Simulation summary

bare Mo(110) slab, reaction MoO2Cl2 → MoO2Cl2* (between the inhibitors) at a full inhibitor layer of hexanethiol (bound by HexSH → C6H13S* + ½ H2; 5.9 per nm²), 1.54 nm² cell, gas at 10 Pa
functional: transition-state theory on r2SCAN+rVV10
remark: not checked against measurements; from a constrained structure, not a true saddle; the inhibitors move aside, over an unknown barrier; the top may be a constrained point on the way into the layer; with estimated vibrations
Ea(from adsorbed state, 400 °C) in the Arrhenius rate law: 1.88 eV
log10(A / s⁻¹) for the reaction from the adsorbed state at 400 °C: 12.2
log10(k/s⁻¹) from the adsorbed state at 400 °C: -1.9
decadic logarithm of the reaction probability per incident molecule at 400 °C: -14.3

bare W(110) slab, reaction [C7H5O2]* + MoCl5 → Cl* + [C7H5O2]MoCl4* at a full inhibitor layer of benzoic acid (bound by PhCOOH → C7H5O2* + ½ H2; 2.0 per nm²), 1.48 nm² cell, gas at 10 Pa
functional: transition-state theory on r2SCAN+rVV10
remark: not checked against measurements; from a constrained structure, not a true saddle; with estimated vibrations
Ea(from adsorbed state, 400 °C) in the Arrhenius rate law: 0.74 eV
log10(A / s⁻¹) for the reaction from the adsorbed state at 400 °C: 13.2
log10(k/s⁻¹) from the adsorbed state at 400 °C: 7.6
log10(k_rev/s⁻¹) at 400 °C: 8.3
log10(r_fwd / s⁻¹) per site at 400 °C, reverse reaction neglected: 4.1

bare Pt(111) slab, reaction C4H9S* + H2O → BuSH + OH* at a full inhibitor layer of butanethiol (bound by BuSH → C4H9S* + ½ H2; 5.4 per nm²), 1.67 nm² cell, gas at 10 Pa
functional: transition-state theory on optB88-vdW//r2SCAN+rVV10
remark: r2SCAN+rVV10 missed its lab check on layers' densities and losses; the reference surface relaxed to a lower form
Ea(from adsorbed state, 250 °C) in the Arrhenius rate law: 1.70 eV
log10(k/s⁻¹) from the adsorbed state at 250 °C: -4.3
log10(k_rev/s⁻¹) at 250 °C: 12.9
decadic logarithm of the reaction probability per incident molecule at 250 °C: -18.8

bare TiN(100), reaction CHO2* + H2 → HCOOH + H* at a full inhibitor layer of HCOOH (bound by HCOOH → CHO2* + ½ H2; 5.6 per nm²), 1.78 nm² cell, gas at 10 Pa
functional: transition-state theory on rev-vdW-DF2//r2SCAN+rVV10
remark: r2SCAN+rVV10 missed its lab check on layers' densities and losses; a higher saddle may lie on the way
Ea(from adsorbed state, 250 °C) in the Arrhenius rate law: 1.98 eV
log10(k/s⁻¹) from the adsorbed state at 250 °C: -8.6
log10(k_rev/s⁻¹) at 250 °C: 10.5
decadic logarithm of the reaction probability per incident molecule at 250 °C: -23.9

amorphous HfO2 with 6.7 OH per nm², reaction HfCl4 → HfCl3* + Cl* at a full inhibitor layer of benzoic acid (bound by PhCOOH + OH* → C7H5O2* + H2O; 5.0 per nm²), 1.19 nm² cell, gas at 10 Pa
functional: transition-state theory on optB88-vdW//r2SCAN+rVV10
remark: not checked against measurements; a higher saddle may lie on the way; one patch of a glass that a learned potential made; with estimated vibrations
Ea(from adsorbed state, 250 °C) in the Arrhenius rate law: 2.90 eV
log10(k/s⁻¹) from the adsorbed state at 250 °C: -17.0
log10(k_rev/s⁻¹) at 250 °C: 10.6
log10(r_fwd / s⁻¹) per site at 250 °C, reverse reaction neglected: -25.0

bare Ru(0001) slab, reaction HfCp2Me2 → C12H15Hf* + H* (by C-H scission; HfCp2Me2 = bis(cyclopentadienyl)dimethylhafnium) at a full inhibitor layer of aniline (bound by aniline → C6H6N* + ½ H2; 1.9 per nm²), less one molecule per cell,, 1.57 nm² cell, gas at 10 Pa
functional: transition-state theory on optB88-vdW//r2SCAN+rVV10
remark: not checked against measurements; with estimated vibrations
Ea(from adsorbed state, 250 °C) in the Arrhenius rate law: 0.48 eV
log10(k/s⁻¹) from the adsorbed state at 250 °C: 8.5
log10(k_rev/s⁻¹) at 250 °C: 3.7
decadic logarithm of the reaction probability per incident molecule at 250 °C: 0.0

amorphous SiO2 with 4.1 OH per nm², reaction O-H* + AlH3(NMe3) → O-AlH2(NMe3)* + H2 (AlH3(NMe3) = trihydrido(trimethylamine)aluminium), 1.45 nm² cell, gas at 10 Pa
functional: transition-state theory on rev-vdW-DF2//r2SCAN+rVV10
remark: this method missed its lab check on sticking probabilities; one patch of a glass that a learned potential made; the slab has a lower form
Ea(from adsorbed state, 250 °C) in the Arrhenius rate law: 0.35 eV
log10(k/s⁻¹) from the adsorbed state at 250 °C: 8.4
log10(k_rev/s⁻¹) at 250 °C: -5.4
decadic logarithm of the reaction probability per incident molecule at 250 °C: 0.0

hydroxylated monoclinic ZrO2(-111), with 4.5 bridging OH per nm², carrying the product of Ru(acac)2(CO)2 → Ru(acac)(CO)2* + acac*, reaction Ru(acac)(CO)2* + H2 → RuH(CO)2* + Hacac, 1.33 nm² cell, gas at 10 Pa
functional: transition-state theory on r2SCAN+rVV10
remark: not checked against measurements; a higher saddle may lie on the way; the precursor's own reaction is doubtful
Ea(from adsorbed state, 250 °C) in the Arrhenius rate law: 1.33 eV
log10(A / s⁻¹) for the reaction from the adsorbed state at 250 °C: 10.3
log10(k/s⁻¹) from the adsorbed state at 250 °C: -2.5
log10(k_rev/s⁻¹) at 250 °C: 12.9
decadic logarithm of the reaction probability per incident molecule at 250 °C: -15.3

Cu2O(100) with 5.6 bridging OH per nm² (a model of copper's native oxide), carrying the product of O-H* + MoF6 → O-MoF5* + HF, reaction MoF5* + H2 → MoHF4* + HF, 1.43 nm² cell, gas at 10 Pa
functional: transition-state theory on rev-vdW-DF2//r2SCAN+rVV10
remark: not checked against measurements; a lower path may exist; a spin crossing wasn't calculated; the precursor's own reaction is doubtful; the saddle covers only part of the step
Ea(from adsorbed state, 250 °C) in the Arrhenius rate law: 1.28 eV
log10(k/s⁻¹) from the adsorbed state at 250 °C: -1.5
log10(k_rev/s⁻¹) at 250 °C: 11.2
decadic logarithm of the reaction probability per incident molecule at 250 °C: -16.9

bare Cu(111) slab, reaction [C2H3O2]* + Ru(PhEt)(Et-chd) → [C2H3O2]Ru(PhEt)* + Et-chd (Ru(PhEt)(Et-chd) = (1-ethyl-1,4-cyclohexadiene)(ethylbenzene)ruthenium) at a full inhibitor layer of acetic acid (bound by AcOH → C2H3O2* + ½ H2; 6.7 per nm²), 1.48 nm² cell, gas at 10 Pa
functional: transition-state theory on r2SCAN+rVV10
remark: not checked against measurements; from a constrained structure, not a true saddle; the true top may be higher; with estimated vibrations
Ea(from adsorbed state, 250 °C) in the Arrhenius rate law: 1.98 eV
log10(A / s⁻¹) for the reaction from the adsorbed state at 250 °C: 15.9
log10(k/s⁻¹) from the adsorbed state at 250 °C: -3.2
decadic logarithm of the reaction probability per incident molecule at 250 °C: -17.5

Si(100)-(2×1), with one OH and one H on each dimer, and every OH on the same side of the row, reaction Ru(dmbd)(CO)3 → Ru(dmbd)(CO)2* + CO (Ru(dmbd)(CO)3 = tricarbonyl(2,3-dimethylbutadiene)ruthenium), 1.18 nm² cell, gas at 10 Pa
functional: transition-state theory on ωB97M-V//r2SCAN+rVV10
remark: r2SCAN+rVV10 missed its lab check on sticking probabilities; with estimated vibrations
Ea(from adsorbed state, 250 °C) in the Arrhenius rate law: 1.62 eV
log10(k/s⁻¹) from the adsorbed state at 250 °C: -2.4
log10(k_rev/s⁻¹) at 250 °C: 8.4
decadic logarithm of the reaction probability per incident molecule at 250 °C: -14.6

bare Co(0001) slab, reaction C2H5O* + H2 → EtOH + H* at a full inhibitor layer of ethanol (bound by EtOH → C2H5O* + ½ H2; 5.4 per nm²), 1.47 nm² cell, gas at 10 Pa
functional: transition-state theory on rev-vdW-DF2//r2SCAN+rVV10
remark: r2SCAN+rVV10 missed its lab check on layers' densities and losses; a bond of the adsorbed molecule is much longer than in the gas
Ea(from adsorbed state, 250 °C) in the Arrhenius rate law: 0.50 eV
log10(k/s⁻¹) from the adsorbed state at 250 °C: 8.2

bare Rh(111), reaction Ru(EtCp)2 → C14H17Ru* + H* (by C-H scission; Ru(EtCp)2 = bis(ethylcyclopentadienyl)ruthenium) at a full inhibitor layer of (dimethylamino)trimethylsilane (bound by SiMe3(NMe2) → SiC5H14N* + ½ H2; 2.0 per nm²), less one molecule per cell,, 0.99 nm² cell, gas at 10 Pa
functional: transition-state theory on rev-vdW-DF2//r2SCAN+rVV10
remark: not checked against measurements; crowded by its periodic images; its electronic state is in doubt; r2SCAN+rVV10's magnetism here may be an artefact; with estimated vibrations
Ea(from adsorbed state, 250 °C) in the Arrhenius rate law: 0.48 eV
log10(k/s⁻¹) from the adsorbed state at 250 °C: 8.4

amorphous MoO3 with 4.1 OH per nm² (a model of molybdenum's native oxide), carrying the product of O-H* + MoO2(acac)2 → O-MoO2(acac)* + Hacac, reaction MoO2(acac)* + H2 → (MoO2(acac)·H2)* (with its H-H bond parted), 1.46 nm² cell, gas at 10 Pa
functional: transition-state theory on rev-vdW-DF2//r2SCAN+rVV10
remark: not checked against measurements; from a constrained structure, not a true saddle; one patch of a glass that a learned potential made; the precursor's own reaction is doubtful; with estimated vibrations
Ea(from adsorbed state, 250 °C) in the Arrhenius rate law: 1.75 eV
log10(k/s⁻¹) from the adsorbed state at 250 °C: -5.6
log10(k_rev/s⁻¹) at 250 °C: -2.4
decadic logarithm of the reaction probability per incident molecule at 250 °C: -18.0

GaN(0001), with OH on three in four of the top Ga atoms and H2O on the rest, reaction O-H* + Ru(tmm)(CO)3 → O-Ru(CO)3(tmm·H)* (Ru(tmm)(CO)3 = tricarbonyl(trimethylenemethane)ruthenium), 1.05 nm² cell, gas at 10 Pa
functional: transition-state theory on ωB97M-V//r2SCAN+rVV10
remark: r2SCAN+rVV10 missed its lab check on sticking probabilities; other bonds change too; the polar slab has an unscreened field; the slab has a lower form; with estimated vibrations
Ea(from adsorbed state, 250 °C) in the Arrhenius rate law: 1.19 eV
log10(k/s⁻¹) from the adsorbed state at 250 °C: 0.5
log10(r_fwd / s⁻¹) per site at 250 °C, reverse reaction neglected: -8.3

OH-terminated amorphous Al2O3 (7.2 OH nm⁻²), reaction O-H* + InCp → O-In* + CpH (InCp = (cyclopentadienyl)indium) at a full inhibitor layer of (dimethylamino)trimethylsilane (bound by SiMe3(NMe2) + H* → SiC3H9* + C2H7N; 2.7 per nm²), 1.11 nm² cell, gas at 10 Pa
functional: transition-state theory on ωB97M-V//r2SCAN+rVV10
remark: not checked against measurements; one patch of a glass that a learned potential made; the slab has a lower form; with estimated vibrations
Ea(from adsorbed state, 250 °C) in the Arrhenius rate law: 0.94 eV
log10(k/s⁻¹) from the adsorbed state at 250 °C: 3.4
log10(k_rev/s⁻¹) at 250 °C: 1.7
common logarithm of k_des in s⁻¹ for the volatile product at 250 °C: 12.2
decadic logarithm of the reaction probability per incident molecule at 250 °C: -6.7

hydroxylated (0001) face of hexagonal La2O3 at an areal OH density of 10.0 nm⁻², reaction [C4H9S]* + Ru(tmm)(CO)3 → [C4H9S]Ru(tmm)(CO)2* + CO (Ru(tmm)(CO)3 = tricarbonyl(trimethylenemethane)ruthenium) at a full inhibitor layer of butanethiol (bound by BuSH + OH* → C4H9S* + H2O; 5.8 per nm²), less one molecule per cell,, 1.20 nm² cell, gas at 10 Pa
functional: transition-state theory on r2SCAN+rVV10
remark: not checked against measurements; a higher saddle may lie on the way; a spectator ligand has slipped on or left its metal; an unconfirmed saddle; other bonds change too; the slab has a lower form; the surface has many forms, and lower ones may exist; with estimated vibrations
Ea(from adsorbed state, 250 °C) in the Arrhenius rate law: 3.26 eV
log10(A / s⁻¹) for the reaction from the adsorbed state at 250 °C: 12.3
log10(k/s⁻¹) from the adsorbed state at 250 °C: -19.1
log10(k_rev/s⁻¹) at 250 °C: 5.1
decadic logarithm of the reaction probability per incident molecule at 250 °C: -31.7

amorphous Si3N4 surface with 4.3 NH2 nm⁻² and 4.3 NH nm⁻², reaction N-H* + Al(iBu)3 → N-Al(iBu)2* + isobutane (Al(iBu)3 = triisobutylaluminium), 2.33 nm² cell, gas at 10 Pa
functional: transition-state theory on ωB97M-V//r2SCAN+rVV10
remark: r2SCAN+rVV10 missed its lab check on sticking probabilities; a lower path may exist; its edge-sharing tetrahedra may be unusually reactive; one patch of a glass that a learned potential made; the slab has a lower form
Ea(from adsorbed state, 250 °C) in the Arrhenius rate law: 1.23 eV
log10(k/s⁻¹) from the adsorbed state at 250 °C: -1.1
log10(k_rev/s⁻¹) at 250 °C: -9.4
decadic logarithm of the reaction probability per incident molecule at 250 °C: -2.0

non-crystalline TiO2 (OH coverage 4.1 nm⁻²) carrying the adduct of O-H* + Mo(cht)(CO)3 → O-Mo(CO)3(cht·H)*, reaction Mo(CO)3(cht·H)* + H2 → Mo(CO)2(cht·H)(H2)* + CO, 1.46 nm² cell, gas at 10 Pa
functional: transition-state theory on HSE06-D3(BJ)//r2SCAN+rVV10
remark: not checked against measurements; a lower path may exist; one patch of a glass that a learned potential made; the ligand could probably leave far faster unaided
Ea(from adsorbed state, 250 °C) in the Arrhenius rate law: 0.88 eV
log10(k/s⁻¹) from the adsorbed state at 250 °C: 8.8
decadic logarithm of the reaction probability per incident molecule at 250 °C: -8.5

bare TaN(100) (cubic, distorted), reaction SiMe3(NMe2) → C5H14NSi* + H* (by C-H scission, on the surface's metal atoms; SiMe3(NMe2) = (dimethylamino)trimethylsilane), 1.54 nm² cell, gas at 10 Pa
functional: transition-state theory on optB88-vdW//r2SCAN+rVV10
remark: r2SCAN+rVV10 missed its lab check on sticking probabilities; a structure isn't fully relaxed; its electronic state is in doubt; the ideal slab's distortion is peculiar to this cell
Ea(from adsorbed state, 250 °C) in the Arrhenius rate law: 0.62 eV
log10(k/s⁻¹) from the adsorbed state at 250 °C: 6.5
log10(k_rev/s⁻¹) at 250 °C: -4.9
decadic logarithm of the reaction probability per incident molecule at 250 °C: -2.5

hydroxylated (0001) face of hexagonal wurtzite ZnO with OH in bridging positions at 5.6 groups per nm², reaction [C6H5N]H* + MoCl5 → [C6H5N]MoCl4* + HCl at a full inhibitor layer of aniline (bound by aniline + OH* → C6H6N* + H2O; 4.9 per nm²), 1.44 nm² cell, gas at 10 Pa
functional: transition-state theory on rev-vdW-DF2//r2SCAN+rVV10
remark: not checked against measurements; from a constrained structure, not a true saddle; the adsorbed precursor is ionized, so this holds only at about one per cell; the polar slab has an unscreened field; with estimated vibrations
Ea(from adsorbed state, 400 °C) in the Arrhenius rate law: 4.41 eV
log10(k/s⁻¹) from the adsorbed state at 400 °C: -21.0

OH-terminated amorphous Ta2O5 (4.7 OH nm⁻²), reaction [C4H10O3P]* + Ru(tmm)(CO)3 → [C4H10O3P]Ru(tmm)(CO)2* + CO (Ru(tmm)(CO)3 = tricarbonyl(trimethylenemethane)ruthenium) at a full inhibitor layer of butylphosphonic acid (bound by BuPO3H2 + OH* → PC4H10O3* + H2O; 4.7 per nm²), 1.27 nm² cell, gas at 10 Pa
functional: transition-state theory on rev-vdW-DF2//r2SCAN+rVV10
remark: not checked against measurements; a higher saddle may lie on the way; from a constrained structure, not a true saddle; one patch of a glass that a learned potential made; the slab has a lower form; with estimated vibrations
Ea(from adsorbed state, 250 °C) in the Arrhenius rate law: 2.92 eV
log10(k/s⁻¹) from the adsorbed state at 250 °C: -15.4
log10(k_rev/s⁻¹) at 250 °C: 10.0
decadic logarithm of the reaction probability per incident molecule at 250 °C: -29.8

AlN(0001), with NH2 on three in four of the top Al atoms and NH3 on the rest, carrying the product of N-H* + MoCp2H2 → N-MoH2(C5H5)* + CpH, reaction MoH2(C5H5)* + H2 → MoH3* + CpH, 1.00 nm² cell, gas at 10 Pa
functional: transition-state theory on HSE06-D3(BJ)//r2SCAN+rVV10
remark: not checked against measurements; a higher saddle may lie on the way; a spin crossing wasn't calculated; the polar slab has an unscreened field; the precursor's own reaction is doubtful
Ea(from adsorbed state, 250 °C) in the Arrhenius rate law: 1.34 eV
log10(k/s⁻¹) from the adsorbed state at 250 °C: -3.0
log10(k_rev/s⁻¹) at 250 °C: 0.7
log10(r_fwd / s⁻¹) per site at 250 °C, reverse reaction neglected: -10.7

bare NiAl(110) slab, reaction Ru(EtCp)2 → C14H17Ru* + H* (by C-H scission; Ru(EtCp)2 = bis(ethylcyclopentadienyl)ruthenium), 0.92 nm² cell, gas at 10 Pa
functional: transition-state theory on optB88-vdW//r2SCAN+rVV10
remark: r2SCAN+rVV10 missed its lab check on sticking probabilities; crowded by its periodic images
Ea(from adsorbed state, 250 °C) in the Arrhenius rate law: 0.90 eV
log10(k/s⁻¹) from the adsorbed state at 250 °C: 4.0
log10(k_rev/s⁻¹) at 250 °C: 10.0
decadic logarithm of the reaction probability per incident molecule at 250 °C: -3.2

Si0.5Ge0.5(100)-2×1 surface with one chlorine atom bonded to each end of every dimer, reaction Cl* + PH2(tBu) → PH(tBu)* + HCl (PH2(tBu) = (tert-butyl)phosphine), 1.22 nm² cell, gas at 10 Pa
functional: transition-state theory on optB88-vdW//r2SCAN+rVV10
remark: r2SCAN+rVV10 missed its lab check on sticking probabilities; a lower, reacted state exists; one random arrangement of the alloy
Ea(from adsorbed state, 250 °C) in the Arrhenius rate law: 0.72 eV
log10(k/s⁻¹) from the adsorbed state at 250 °C: 6.5
log10(k_rev/s⁻¹) at 250 °C: 12.8
decadic logarithm of the reaction probability per incident molecule at 250 °C: -8.2